First-principles data

Within DFT-PBE, monoclinic O3Y2 is found to have a shortest interatomic distance involving Y of 2.201 Å.